First-principles data

Compound; Symmetry; Method; Remark; Energy of mixing from AuSb2F12 and AuBi2F12 in the P-1 structure [meV/atom]
AuBiSbF12; P1; SCAN+rVV10; doubtful: it includes the strain energy of another functional's geometry; 33.22